Calculated properties

PtZn7Ag in Fmm2 was studied in DFT-HSE06, where its calculated Eg equals 0.00 eV.
Within DFT-HSE06, Ta3NbW2C3 in P3m1 (P3m1 order with 12% unlike pairs) (remark: doubtful: it includes the strain energy of another functional's geometry) is found to have a heat of formation of -0.52 eV atom⁻¹.
FrK2Au3Sb2 in R-3m was studied in DFT-PBEsol, where its volume per atom equals 31.2 Å³/atom.
Within DFT-HSE06, SrCd2Pt in Cmcm is found to have a DOS near EF (about ±0.2 eV) of 0.445 states/eV per atom.